Computed values

We ran DFT (PBEsol) on Mg6SiO8 [Fm-3m] and found that its K0 is 150 GPa.

When CsLiZnO2 [P3m1] is calculated with MACE-MPA-0 (machine-learned potential), the formation energy is -1.46 eV per atom.

When Pd4SO3 [I-42m, no. 121] is calculated with DFT (PBEsol), the longitudinal sound velocity vl (polycrystalline) is 5.056 km/s, the polycrystalline transverse sound velocity is 1.945 km/s and the θD from the mean sound velocity is 274.9 K.

We ran SCAN+rVV10 on PbSe2O6 [P21/c, no. 14] and found that its formation energy is -0.91 eV per atom.

We ran HSE06 hybrid DFT on ZrPt2Zn [P4/mmm] (remark: without LO-TO splitting) and found that its highest Γ-point phonon frequency is 213 1/cm.

We ran TM on the indium scandium telluride InScTe [P4/nmm, no. 129] and found that its calculated VBM–CBM gap is 0.00 eV.

When Ca3Zn3BiSb2H3 [R3, no. 146] is calculated with PBEsol+U, the average electronic part of the relative permittivity is 12.84 and the directionally averaged long-wavelength refractive index is 3.583.

We ran r2SCAN meta-GGA on tristrontium silicate (Sr3SiO5) [P-43m, no. 215] and found that its calculated Eg^dir is 3.506 eV.

We ran DFT (PBEsol) on In4GaP4Bi [Imm2, no. 44] and found that its atomic volume is 26.4 Å^3/atom.

When MgGa2SiN4 [I-42m] (at 9 GPa) is calculated with r2SCAN+D3(BJ), the low-frequency dielectric constant is 8.4.

We ran DFT (PBEsol) on MgLaCd2 intermetallic [Fm-3m, no. 225] and found that its formation energy is -0.34 eV per atom.

When BaCaF2Br2 [P4mm] is calculated with r2SCAN meta-GGA, the calculated VBM–CBM gap is 5.08 eV.

We ran rVV10 on molybdenum ditelluride (MoTe2) [P-6m2, no. 187] and found that its energy relative to the 2H phase is 12.29 meV/atom.

When zinc germanium nitride (ZnGeN2) [R-3m, no. 166] is calculated with r2SCAN meta-GGA, the mass per unit volume is 7.236 g cm⁻³, the average distance from each atom to its closest neighbor is 2.078 Å, the unit cell dimension a is 2.957 Å, the c lattice constant is 15.09 Å and the mean bond length between the Ge site and its 6 nearest neighbours is 2.031 Å.

We ran DFT (PBEsol) on AgCNS [C2/c, no. 15] (under 16 GPa) and found that its lowest ω_opt(Γ) (< 0 if imaginary) is 19.98 1/cm, its average electronic part of the relative permittivity is 7.621 and its directionally averaged long-wavelength refractive index is 2.761.

We ran DFT (PBEsol) on the zirconium titanium platinum silicide ZrTiPt2Si2 [P-4m2, no. 115] (biaxial ε∥ = -1.5%, (001) plane) and found that its lowest ω_opt(Γ) (< 0 if imaginary) is 105.5 1/cm.